Relaxed structures from a DFT study of Si2Cl6 adsorbed on Si-terminated tetragonal MoSi2(112) precovered with 12.1 F per nm²

They can include metastable forms and reference structures, such as a clean host or a free molecule. Learned potentials proposed many of the starting structures, and made any amorphous part.

A slab (Cl6F15Mo24Si62), relaxed in rev-vdW-DF2 with the first 48 atoms held:
107
Lattice="12.8556 0 0 -3.222 9.6417 0 0 0 30" pbc="T T F"
Si 3.178 3.18 6
Si 9.606 3.18 6
Si -0.039 6.394 6
Si 6.389 6.394 6
Si 3.172 9.608 6
Si 9.6 9.608 6
Si 5.609 2.397 6.673
Si 12.036 2.397 6.673
Si 2.392 5.611 6.673
Si 8.82 5.611 6.673
Si -0.825 8.825 6.673
Si 5.603 8.825 6.673
Mo 1.581 1.583 7.321
Mo 8.009 1.583 7.321
Mo 4.793 4.797 7.321
Mo 11.22 4.797 7.321
Mo 1.576 8.011 7.321
Mo 8.004 8.011 7.321
Si 3.982 0.769 7.968
Si 10.41 0.769 7.968
Si 0.765 3.983 7.968
Si 7.193 3.983 7.968
Si 3.977 7.197 7.968
Si 10.404 7.197 7.968
Si 3.196 3.199 8.641
Si 9.624 3.199 8.641
Si -0.02 6.413 8.641
Si 6.407 6.413 8.641
Si 3.191 9.627 8.641
Si 9.619 9.627 8.641
Mo 5.597 2.385 9.289
Mo 12.024 2.385 9.289
Mo 2.38 5.599 9.289
Mo 8.808 5.599 9.289
Mo -0.836 8.813 9.289
Mo 5.591 8.813 9.289
Si 1.57 1.571 9.937
Si 7.997 1.571 9.937
Si 4.781 4.785 9.937
Si 11.209 4.785 9.937
Si 1.564 7.999 9.937
Si 7.992 7.999 9.937
Si 4 0.787 10.609
Si 10.428 0.787 10.609
Si 0.784 4.001 10.609
Si 7.212 4.001 10.609
Si 3.995 7.215 10.609
Si 10.423 7.215 10.609
Mo 3.199 3.186 11.222
Mo 9.614 3.171 11.246
Mo -0.067 6.391 11.215
Mo 6.392 6.397 11.236
Mo 9.607 9.607 11.224
Mo 3.179 9.627 11.27
Si 5.614 2.4 11.865
Si 12.053 2.36 12.007
Si 2.364 5.632 11.951
Si 8.813 5.608 11.962
Si -0.876 8.836 12.002
Si 5.56 8.787 11.99
Si 1.625 1.621 12.518
Si 7.988 8.012 12.472
Si 4.748 4.753 12.621
Si 8.017 1.612 12.653
Si -1.593 4.834 12.651
Si 1.548 7.992 12.713
Mo 3.98 7.199 13.146
Mo 4.072 0.825 13.155
Mo 10.432 0.786 13.188
Mo 7.225 4.014 13.169
Mo 0.855 4.054 13.2
Mo 10.406 7.29 13.239
Si 3.142 3.078 13.762
Si 9.614 3.348 13.757
Si 6.178 6.252 13.802
Si -0.036 6.441 13.767
Si 3.216 9.585 13.835
Si 8.806 9.009 14.435
Si 5.76 2.44 14.476
Si 8.709 0.16 14.952
Si 11.268 2.151 15.001
F 0.092 9.455 15.026
F -0.155 3.014 15.053
F 9.404 6.084 15.111
F 3.069 6.339 15.09
Si -1.394 8.674 15.081
Si 1.933 5.126 15.313
F 1.022 0.465 15.404
Si 8.143 4.985 15.374
F 5.642 8.501 15.893
F 8.543 8.611 15.975
F 8.324 1.274 16.061
F 5.575 2.437 16.077
F 2.78 4.145 16.286
F 7.168 5.889 16.297
F 0.936 5.779 16.396
F 8.794 4.044 16.5
F -1.316 7.983 16.514
F 11.05 2.008 16.568
Cl 2.475 8.784 17.019
Cl 3.262 1.217 18.083
Si 4.973 0.228 18.626
Cl 6.396 1.557 19.229
Cl -0.144 7.011 19.613
Si 1.273 8.31 20.303
Cl 2.99 7.292 20.755
Cl 0.583 9.287 21.963

A slab (Cl6F15Mo24Si62), relaxed in rev-vdW-DF2 with the first 48 atoms held:
107
Lattice="12.8556 0 0 -3.222 9.6417 0 0 0 30" pbc="T T F"
Si 3.178 3.18 6
Si 9.606 3.18 6
Si -0.039 6.394 6
Si 6.389 6.394 6
Si 3.172 9.608 6
Si 9.6 9.608 6
Si 5.609 2.397 6.673
Si 12.036 2.397 6.673
Si 2.392 5.611 6.673
Si 8.82 5.611 6.673
Si -0.825 8.825 6.673
Si 5.603 8.825 6.673
Mo 1.581 1.583 7.321
Mo 8.009 1.583 7.321
Mo 4.793 4.797 7.321
Mo 11.22 4.797 7.321
Mo 1.576 8.011 7.321
Mo 8.004 8.011 7.321
Si 3.982 0.769 7.968
Si 10.41 0.769 7.968
Si 0.765 3.983 7.968
Si 7.193 3.983 7.968
Si 3.977 7.197 7.968
Si 10.404 7.197 7.968
Si 3.196 3.199 8.641
Si 9.624 3.199 8.641
Si -0.02 6.413 8.641
Si 6.407 6.413 8.641
Si 3.191 9.627 8.641
Si 9.619 9.627 8.641
Mo 5.597 2.385 9.289
Mo 12.024 2.385 9.289
Mo 2.38 5.599 9.289
Mo 8.808 5.599 9.289
Mo -0.836 8.813 9.289
Mo 5.591 8.813 9.289
Si 1.57 1.571 9.937
Si 7.997 1.571 9.937
Si 4.781 4.785 9.937
Si 11.209 4.785 9.937
Si 1.564 7.999 9.937
Si 7.992 7.999 9.937
Si 4 0.787 10.609
Si 10.428 0.787 10.609
Si 0.784 4.001 10.609
Si 7.212 4.001 10.609
Si 3.995 7.215 10.609
Si 10.423 7.215 10.609
Mo 9.608 3.171 11.249
Mo -0.061 6.385 11.234
Mo 6.393 6.401 11.235
Mo 9.606 9.604 11.22
Mo 3.201 3.194 11.275
Mo 3.18 9.626 11.271
Si 5.604 2.396 11.882
Si 12.026 2.365 11.994
Si 2.366 5.634 11.963
Si 8.808 5.607 11.966
Si -0.87 8.814 12.004
Si 5.572 8.783 11.983
Si 1.563 1.563 12.474
Si 4.788 4.794 12.51
Si 7.994 8.013 12.47
Si 8.026 1.605 12.647
Si -1.598 4.839 12.658
Si 1.539 7.994 12.696
Mo 3.986 7.214 13.141
Mo 4.077 0.82 13.166
Mo 10.434 0.782 13.189
Mo 0.848 4.038 13.196
Mo 7.219 4.013 13.178
Mo 10.399 7.279 13.237
Si 2.99 2.9 13.805
Si 9.614 3.35 13.761
Si 6.127 6.204 13.838
Si -0.027 6.447 13.799
Si 3.252 9.575 13.831
Si 8.824 9.013 14.433
Si 5.911 2.311 14.474
Si 8.735 0.147 14.961
Si 11.27 2.156 14.998
F -0.16 3.029 15.046
Si 2.113 5.128 15.117
F 9.387 6.077 15.121
F 2.954 6.569 15.093
Si -1.379 8.636 15.079
F 0.099 9.428 15.05
F 1.008 0.43 15.374
Si 8.13 4.977 15.382
F 3.505 4.251 15.517
F 5.646 8.501 15.921
F 8.543 8.61 15.97
F 8.365 1.282 16.056
F 5.679 2.309 16.071
F 7.149 5.886 16.3
F 8.775 4.04 16.515
F 1.375 5.18 16.528
F -1.317 7.969 16.525
F 11.062 2.01 16.568
Cl 2.353 8.992 17.308
Cl 2.578 1.855 17.641
Cl 4.908 4.086 18.579
Si 5.679 0.532 19
Si 4.069 2.27 19
Cl 7.542 1.342 19.166
Cl 2.085 8.945 20.594
Cl 3.221 2.362 20.86

A slab (Cl6F15Mo24Si62), relaxed in rev-vdW-DF2 with the first 48 atoms held:
107
Lattice="12.8556 0 0 -3.222 9.6417 0 0 0 30" pbc="T T F"
Si 3.178 3.18 6
Si 9.606 3.18 6
Si -0.039 6.394 6
Si 6.389 6.394 6
Si 3.172 9.608 6
Si 9.6 9.608 6
Si 5.609 2.397 6.673
Si 12.036 2.397 6.673
Si 2.392 5.611 6.673
Si 8.82 5.611 6.673
Si -0.825 8.825 6.673
Si 5.603 8.825 6.673
Mo 1.581 1.583 7.321
Mo 8.009 1.583 7.321
Mo 4.793 4.797 7.321
Mo 11.22 4.797 7.321
Mo 1.576 8.011 7.321
Mo 8.004 8.011 7.321
Si 3.982 0.769 7.968
Si 10.41 0.769 7.968
Si 0.765 3.983 7.968
Si 7.193 3.983 7.968
Si 3.977 7.197 7.968
Si 10.404 7.197 7.968
Si 3.196 3.199 8.641
Si 9.624 3.199 8.641
Si -0.02 6.413 8.641
Si 6.407 6.413 8.641
Si 3.191 9.627 8.641
Si 9.619 9.627 8.641
Mo 5.597 2.385 9.289
Mo 12.024 2.385 9.289
Mo 2.38 5.599 9.289
Mo 8.808 5.599 9.289
Mo -0.836 8.813 9.289
Mo 5.591 8.813 9.289
Si 1.57 1.571 9.937
Si 7.997 1.571 9.937
Si 4.781 4.785 9.937
Si 11.209 4.785 9.937
Si 1.564 7.999 9.937
Si 7.992 7.999 9.937
Si 4 0.787 10.609
Si 10.428 0.787 10.609
Si 0.784 4.001 10.609
Si 7.212 4.001 10.609
Si 3.995 7.215 10.609
Si 10.423 7.215 10.609
Mo 3.199 3.186 11.221
Mo 9.614 3.171 11.246
Mo -0.066 6.392 11.215
Mo 6.392 6.397 11.236
Mo 9.607 9.607 11.224
Mo 3.179 9.627 11.27
Si 5.614 2.4 11.865
Si 12.053 2.36 12.007
Si 2.364 5.632 11.951
Si 8.813 5.608 11.962
Si -0.877 8.836 12.003
Si 5.559 8.788 11.989
Si 1.626 1.622 12.517
Si 7.988 8.012 12.472
Si 4.748 4.752 12.625
Si 8.017 1.612 12.653
Si -1.593 4.835 12.651
Si 1.548 7.993 12.713
Mo 3.981 7.199 13.147
Mo 4.071 0.825 13.155
Mo 10.432 0.786 13.188
Mo 7.226 4.014 13.169
Mo 0.855 4.054 13.201
Mo 10.405 7.289 13.239
Si 3.143 3.081 13.762
Si 9.615 3.348 13.756
Si 6.18 6.254 13.801
Si -0.036 6.441 13.766
Si 3.216 9.587 13.835
Si 8.806 9.009 14.435
Si 5.753 2.446 14.475
Si 8.709 0.16 14.951
Si 11.269 2.151 15
F 0.091 9.455 15.026
F -0.155 3.015 15.053
F 9.402 6.084 15.112
F 3.07 6.339 15.09
Si -1.395 8.675 15.081
Si 1.932 5.128 15.314
F 1.02 0.467 15.401
Si 8.142 4.984 15.374
F 5.64 8.502 15.892
F 8.543 8.611 15.975
F 8.322 1.275 16.059
F 5.573 2.438 16.077
F 2.774 4.145 16.29
F 7.165 5.886 16.298
F 0.935 5.786 16.395
F 8.795 4.043 16.499
F -1.318 7.987 16.515
F 11.05 2.008 16.568
Cl 2.474 8.783 17.017
Cl 3.266 1.222 18.084
Si 4.976 0.231 18.625
Cl 6.404 1.556 19.226
Cl -0.143 7.017 19.619
Si 1.276 8.317 20.305
Cl 2.991 7.298 20.761
Cl 0.586 9.3 21.962

A slab (Cl6F15Mo24Si62), relaxed in rev-vdW-DF2 with the first 48 atoms held:
107
Lattice="12.8556 0 0 -3.222 9.6417 0 0 0 30" pbc="T T F"
Si 3.178 3.18 6
Si 9.606 3.18 6
Si -0.039 6.394 6
Si 6.389 6.394 6
Si 3.172 9.608 6
Si 9.6 9.608 6
Si 5.609 2.397 6.673
Si 12.036 2.397 6.673
Si 2.392 5.611 6.673
Si 8.82 5.611 6.673
Si -0.825 8.825 6.673
Si 5.603 8.825 6.673
Mo 1.581 1.583 7.321
Mo 8.009 1.583 7.321
Mo 4.793 4.797 7.321
Mo 11.22 4.797 7.321
Mo 1.576 8.011 7.321
Mo 8.004 8.011 7.321
Si 3.982 0.769 7.968
Si 10.41 0.769 7.968
Si 0.765 3.983 7.968
Si 7.193 3.983 7.968
Si 3.977 7.197 7.968
Si 10.404 7.197 7.968
Si 3.196 3.199 8.641
Si 9.624 3.199 8.641
Si -0.02 6.413 8.641
Si 6.407 6.413 8.641
Si 3.191 9.627 8.641
Si 9.619 9.627 8.641
Mo 5.597 2.385 9.289
Mo 12.024 2.385 9.289
Mo 2.38 5.599 9.289
Mo 8.808 5.599 9.289
Mo -0.836 8.813 9.289
Mo 5.591 8.813 9.289
Si 1.57 1.571 9.937
Si 7.997 1.571 9.937
Si 4.781 4.785 9.937
Si 11.209 4.785 9.937
Si 1.564 7.999 9.937
Si 7.992 7.999 9.937
Si 4 0.787 10.609
Si 10.428 0.787 10.609
Si 0.784 4.001 10.609
Si 7.212 4.001 10.609
Si 3.995 7.215 10.609
Si 10.423 7.215 10.609
Mo 9.611 3.172 11.25
Mo -0.065 6.387 11.224
Mo 6.393 6.398 11.237
Mo 9.607 9.606 11.224
Mo 3.2 3.19 11.252
Mo 3.178 9.627 11.274
Si 5.605 2.395 11.882
Si 12.034 2.368 11.999
Si 2.363 5.633 11.958
Si 8.811 5.607 11.966
Si -0.869 8.818 12.001
Si 5.569 8.783 11.986
Si 1.578 1.578 12.487
Si 4.776 4.782 12.537
Si 7.993 8.011 12.47
Si 8.025 1.607 12.648
Si -1.595 4.838 12.655
Si 1.542 7.99 12.703
Mo 3.985 7.205 13.14
Mo 4.078 0.818 13.168
Mo 10.435 0.784 13.19
Mo 0.856 4.05 13.206
Mo 7.218 4.013 13.178
Mo 10.405 7.283 13.24
Si 3.025 2.943 13.774
Si 9.612 3.35 13.762
Si 6.144 6.222 13.826
Si -0.029 6.447 13.782
Si 3.247 9.579 13.831
Si 8.824 9.011 14.428
Si 5.877 2.345 14.491
Si 8.735 0.153 14.967
Si 11.276 2.161 14.99
F -0.156 3.035 15.053
F 9.41 6.071 15.12
F 3.022 6.479 15.072
Si -1.377 8.65 15.092
F 0.113 9.43 15.068
Si 2.032 5.139 15.249
F 1.028 0.444 15.391
Si 8.133 4.991 15.373
F 5.64 8.494 15.91
F 3.142 4.212 16.02
F 8.542 8.599 15.96
F 8.348 1.267 16.076
F 5.625 2.304 16.08
F 7.169 5.921 16.284
F 8.743 4.028 16.499
F 1.094 5.574 16.47
F -1.321 7.966 16.529
F 11.059 1.994 16.558
Cl 1.415 2.407 18.106
Cl -1.469 4.885 18.276
Cl 8.952 9.617 19.022
Cl 9.344 2.478 19.423
Si 0.043 1.82 19.524
Si 11.145 3.408 19.678
Cl 1.007 1.69 21.326
Cl 11.196 4.276 21.532

A slab (F15Mo24Si60), relaxed in rev-vdW-DF2 with the first 48 atoms held:
99
Lattice="12.8556 0 0 -3.222 9.6417 0 0 0 30" pbc="T T F"
Si 3.178 3.18 6
Si 9.606 3.18 6
Si -0.039 6.394 6
Si 6.389 6.394 6
Si 3.172 9.608 6
Si 9.6 9.608 6
Si 5.609 2.397 6.673
Si 12.036 2.397 6.673
Si 2.392 5.611 6.673
Si 8.82 5.611 6.673
Si -0.825 8.825 6.673
Si 5.603 8.825 6.673
Mo 1.581 1.583 7.321
Mo 8.009 1.583 7.321
Mo 4.793 4.797 7.321
Mo 11.22 4.797 7.321
Mo 1.576 8.011 7.321
Mo 8.004 8.011 7.321
Si 3.982 0.769 7.968
Si 10.41 0.769 7.968
Si 0.765 3.983 7.968
Si 7.193 3.983 7.968
Si 3.977 7.197 7.968
Si 10.404 7.197 7.968
Si 3.196 3.199 8.641
Si 9.624 3.199 8.641
Si -0.02 6.413 8.641
Si 6.407 6.413 8.641
Si 3.191 9.627 8.641
Si 9.619 9.627 8.641
Mo 5.597 2.385 9.289
Mo 12.024 2.385 9.289
Mo 2.38 5.599 9.289
Mo 8.808 5.599 9.289
Mo -0.836 8.813 9.289
Mo 5.591 8.813 9.289
Si 1.57 1.571 9.937
Si 7.997 1.571 9.937
Si 4.781 4.785 9.937
Si 11.209 4.785 9.937
Si 1.564 7.999 9.937
Si 7.992 7.999 9.937
Si 4 0.787 10.609
Si 10.428 0.787 10.609
Si 0.784 4.001 10.609
Si 7.212 4.001 10.609
Si 3.995 7.215 10.609
Si 10.423 7.215 10.609
Mo 3.201 3.188 11.242
Mo 9.611 3.172 11.248
Mo -0.066 6.389 11.22
Mo 6.392 6.397 11.238
Mo 9.608 9.607 11.225
Mo 3.179 9.627 11.274
Si 5.608 2.396 11.878
Si 12.038 2.367 12.001
Si 2.361 5.632 11.956
Si 8.812 5.607 11.965
Si -0.87 8.823 11.999
Si 5.566 8.782 11.99
Si 1.591 1.589 12.495
Si 7.991 8.012 12.471
Si 8.023 1.607 12.648
Si 4.771 4.775 12.552
Si -1.595 4.838 12.655
Si 1.544 7.988 12.706
Mo 3.982 7.199 13.144
Mo 4.078 0.82 13.165
Mo 10.434 0.786 13.191
Mo 0.854 4.049 13.203
Mo 7.222 4.012 13.178
Mo 10.406 7.288 13.241
Si 3.055 2.979 13.766
Si 9.618 3.348 13.758
Si 6.152 6.226 13.823
Si -0.032 6.447 13.774
Si 3.24 9.578 13.831
Si 8.817 9.011 14.431
Si 5.857 2.361 14.489
Si 8.727 0.157 14.963
Si 11.274 2.153 15.001
F -0.153 3.022 15.053
F 9.412 6.089 15.106
F 3.036 6.408 15.087
Si -1.376 8.664 15.09
F 0.123 9.428 15.059
Si 1.97 5.132 15.288
F 1.052 0.464 15.405
Si 8.152 4.99 15.372
F 5.636 8.499 15.905
F 8.554 8.621 15.972
F 8.338 1.274 16.068
F 5.609 2.321 16.078
F 2.945 4.166 16.163
F 7.178 5.905 16.287
F 0.988 5.669 16.438
F 8.801 4.053 16.5
F -1.316 7.971 16.521
F 11.055 2.011 16.567
